HSE06 predicts that Mg on Si's site next to Mg on Si's site in 4H-SiC (P63mc) (4H polytype, charge +1, spin 5/2, on the hexagonal site of Si and the quasi-cubic site of Si, about Cs symmetry) has a net spin magnetization summed over all C sites of 4.59 electrons, a net spin magnetization summed over all Mg sites of 0.27 electrons and a net spin magnetization summed over all Si sites of 0.14 electrons.